Compound & Case & Functional & Remark & ΔEa,app (covered − clean), with gas-phase reference states [eV] \\
\hline
the reaction H2O* → OH* + H* on Rh(111) precovered with 1.9 (EtCp) per nm² & 1.57 nm² cell & optB88-vdW//rev-vdW-DF2 & the same calculation in rev-vdW-DF2 missed its lab check on clean surfaces' barriers; it binds differently on the clean surface; the clean surface's cell may differ in width & -0.15 \\
CH3CH(CH3)OH(ads) → CH3CH(CH3)O(ads) + H(ads) on Mo(110) at a C6H6 precoverage of 1.7 nm⁻² & 1.75 nm² cell & rev-vdW-DF2 & this method missed its lab check on clean surfaces' barriers; the clean surface's cell may differ in width & 0.08 \\